Computed values

When a Ga atom (bonded to 4 O at 1.82 to 1.89 Å) (the higher in coupling of 2 such) in amorphous InGaZnO_x (In/Ga/Zn molar ratio 1/4/1) (defect-free, quenched sample 3) is calculated with LAK on r2SCAN geometries (remark: such values missed their lab check; a learned potential made the glass), the C_Q(⁷¹Ga) is 21.2 MHz.